Ca-Y-Ag-Zn compound CaYAgZn (No. 99), (100) surface, terminated by AgZn over CaY by DFT (r2SCAN) => electron work function 3.88 eV
magnesium manganese ruthenium arsenide (MgMn3Ru3As4) (No. 187), (11-20) surface, terminated by As over MnRu by DFT (r2SCAN) => electron work function 4.37 eV
Zr-Ga compound Zr3Ga2 (No. 127), (110) surface, terminated by Zr over 2 Zr by DFT (r2SCAN) => electron work function 3.87 eV
NbIr3 (Pm-3m), (111) surface, ending in NbIr3 over NbIr3 by DFT (r2SCAN) => electron work function 5.26 eV